Formula; Symmetry; Functional; Density of states within about 0.2 eV of the Fermi level [states/eV per atom]
InB4Sb5; Imm2; OFR2; 0.080